Calculated properties

crystal, symmetry, system, theory, remark, result
polar orthorhombic hafnium(IV) oxide, "Pca2_1, #29", "Sc_Hf–Si_Hf, charge -2, spin 1/2, about C1 symmetry, nucleus: O with 1 Si at 1.68 Å and 2 Hf at 2.17 to 2.22 Å, 1.68 Å from the atom with the most spin", r²SCAN on HSE06 geometries, "the electron may be partly the host's own; the sign means little, as η is near 1", quadrupole coupling eQVzz/h of ¹⁷O 2.99 MHz
zincblende gallium monophosphide, "F-43m, #216", "Si_Ga–Si_Ga, charge 0, Cs symmetry, atom: the defect's Si with the longer distance to its nearest P, with 4 P and 1 Si as neighbours", DFT-r2SCAN, the structure may be metastable in r2SCAN, "on-site force constant (stiffest axis, with all other atoms held) 16.1 eV/Å²; on-site force constant (middle axis, with all other atoms held) 15.7 eV/Å²; on-site force constant (softest axis, with all other atoms held) 3.92 eV/Å²"
"AlN(10-10), with one NH2 on each top Al and one H on each top N", -, "band of the Al-N stretch of NH2 bonded to Al (mixed with the rock of NH2 bonded to Al; motion of the slab's own bonds; 5 modes per cell) at the reacting site after the step N-H* + MoO2Cl2 → N-MoO2Cl* + HCl, 0.9 nm² cell", rev-vdW-DF2, the product may have lower forms, mean length of the stretching bonds 1.836 Å
substitutional Y on the Ti site at the (101)-oriented head-to-tail 90° domain wall of tetragonal PbTiO3, -, "defect of charge -1 located at (0.5, 0.5, 0.5) in the paraelectric parent cell, one per 89 Å² of wall area", r²SCAN on r²SCAN+rVV10 geometries, "not checked against measurements; the periodic cell distorts the wall's potential step; uncorrected for its images' field, which can attract the wall; a lower bound", highest overall climb for the wall to pass the defect (easier direction) 0.180 eV; highest overall climb for the wall to pass the defect (harder direction) 0.181 eV
γ-InSe (R3m) doped with P on 6.25% of the Se sites (1.1×10²¹ cm⁻³), -, "bulk layered crystal, periodic neutral dopants, site beside 3 In (lower half of its layer, along z), undoped r2SCAN+rVV10 lattice, site symmetry 3m, no SOC", HSE06 on r²SCAN+rVV10 geometries, "this method missed its lab check; another form is close in energy, and other methods may prefer it", rise of the absorption edge 0.586 eV
gallium vacancy in the vicinity of the interface between a pseudomorphic Al0.5Ga0.5N layer and GaN(0001), -, "6.2 Å into the GaN from interface 1 (Ga-face (0001) GaN against Al0.5Ga0.5N), site bonded to 4 N", DFT-HSE06, one site in one model; this method missed its lab check, vertical level above valence band of GaN (charge -1 to -2) 2.42 eV; relaxation energy after the vertical transition (charge -1 to -2) 0.61 eV; vertical level above valence band of GaN (charge -2 to -1) 1.28 eV; relaxation energy after the vertical transition (charge -2 to -1) 0.54 eV; mass-weighted displacement ΔQ between the charge states (-1/-2) 1.8 amu^½ Å
amorphous In-Ga-Zn-O (In:Ga:Zn = 4:2:3), -, "O atom (bonded to 3 In and 1 Zn; 3.50 Å from the defect) at an O vacancy holding one H (charge -1; as H on metal; the missing O was bonded to 3 In and 1 Zn; nearest metals In at 2.0 Å, In at 2.0 Å, Zn at 2.3 Å, In at 2.7 Å and Zn at 3.2 Å)", DFT-r2SCAN, "not checked against measurements; a learned potential made the glass; it may ionize in a larger cell; metals trap two of the electrons, and in HSE06 such forms are almost never as stable as charge +1; without the cell's charged background, about 0.2 eV higher per unit of positive charge; with the core hole its sign may differ", initial-state O 1s binding-energy shift (relative to its element's mean in the defect-free film) -0.10 eV; initial-state O 1s binding-energy shift (relative to the same atom without the defect) -0.36 eV
(110) surface of CoF2, -, "reaction CoCl2* → Co vacancy + CoCl2(g) at a top Co atom (originally bonded to 5 F), 1.25 nm^2 surface supercell", rev-vdW-DF2//r²SCAN+rVV10, not checked against measurements; a structure isn't fully relaxed; its electronic state is in doubt, desorption energy of the etch product 3.13 eV
non-crystalline In-Ga oxide of metal composition In:Ga = 1:5, -, "O atom (bonded to 3 Ga; 3.58 Å from the defect) at an O vacancy (charge 0; the missing O was bonded to 3 Ga; nearest metals Ga at 1.5 Å, Ga at 1.8 Å, Ga at 2.4 Å, Ga at 2.9 Å and In at 3.6 Å)", HSE06 on r²SCAN geometries, such values missed their lab check; a learned potential made the glass, quadrupole coupling C_Q of ¹⁷O 4.81 MHz
(101) surface of α-cristobalite SiO2 with a single-silanol density of 4.9 nm⁻², -, "Si atom (in a molecule with no bond to the surface; bonded to 2 O and 2 C) of intact adsorbed SiMe2(OMe)2, 0.61 nm⁻² coverage", r²SCAN ΔSCF on r²SCAN+rVV10 geometries, not checked against measurements, core-level Si 2p3/2 binding-energy shift (relative to Si bonded to 2 O and 2 C in gaseous SiMe2(OMe)2) 0.57 eV; initial-state part of the Si 2p3/2 shift (relative to Si bonded to 2 O and 2 C in gaseous SiMe2(OMe)2) 1.20 eV; final-state (screening) part of the Si 2p3/2 shift (relative to Si bonded to 2 O and 2 C in gaseous SiMe2(OMe)2) -0.63 eV
β-Si3N4(0001) with 6.0 NH2 and 6.0 NH per nm², -, "etch step (*N)2(*NH)Si(CH3) + HF(g) + H2O(g) → (*N)2SiF(CH3)···*NH2 + H2O(g) (HF adding across the Si-N back bond (to *NH), with H2O as the proton's relay), 1.50 nm² cell", RPBE//r²SCAN+rVV10, r2SCAN+rVV10 missed its lab check on barriers; a better way to the gas may need less; a proton is already shared or passed in the adsorbed state, "overall barrier (largest rise from any state to a later one, desorption included) 1.81 eV"
the second transition state in the aqueous oxidation of the Ge-Si bond of GeH2(OH)-SiH3 (a cluster model of SiGe) by peracetic acid with HF, -, "3 further explicit waters, etchant at 1 mol/L, its parts already together, multistep oxidation; at this point: Ge-O forms, Ge-Si breaks, O-O breaks and 3 H transfers", ωB97M-V/SMD//B3LYP-D4, -, Ge-Si Wiberg bond order (bond to the leaving group) 0.71; intrinsic atomic orbital charge on the central Ge 0.53 e; intrinsic atomic orbital charge on the leaving Si 0.71 e; Ge-O Wiberg bond order (forming bond) 0.16